Simulation summary

Q: What does DFT (PBEsol) give for boron monoarsenide [P63/mmc] (remark: doubtful: it includes the strain energy of another functional's geometry)?
A: The relative energy vs. the sphalerite-type polymorph is 950.5 meV atom⁻¹.

Task: estimate the DFT (PBE) result for BeSe [P63/mmc] (remark: doubtful: it includes the strain energy of another functional's geometry).
Answer: relative energy vs. the sphalerite-type polymorph 500.2 meV atom⁻¹

Task: estimate the MS2 result for 2H-gallium monophosphide.
Answer: relative energy vs. the sphalerite-type polymorph 8.43 meV atom⁻¹

Task: estimate the r2SCAN meta-GGA result for greenockite (cadmium monosulfide) (remark: doubtful: it includes the strain energy of another functional's geometry).
Answer: relative energy vs. the sphalerite-type polymorph -2.49 meV atom⁻¹

Task: estimate the PBE+D3(BJ) result for wurtzite zinc monoselenide.
Answer: relative energy vs. the sphalerite-type polymorph 5.19 meV atom⁻¹

Task: estimate the Stillinger-Weber (force field) result for wurtzite gallium mononitride [P63mc].
Answer: relative energy vs. the sphalerite-type polymorph 0.00 meV atom⁻¹

Q: What does r2SCAN+D3(BJ) give for B1 aluminium antimonide (remark: doubtful: it includes the strain energy of another functional's geometry)?
A: The relative energy vs. the sphalerite-type polymorph is 276.8 meV atom⁻¹.

Task: estimate the DFT (PBEsol) result for rock-salt gallium monoarsenide [Fm-3m] (remark: doubtful).
Answer: relative energy vs. the sphalerite-type polymorph 247.4 meV atom⁻¹